Calculated properties

Crystal  Theory  Energy above the quartz form [kJ/mol per T]
SiO2 (AFI) at T = 370 K and p = 3 bar  PBE-D3(BJ)  9.4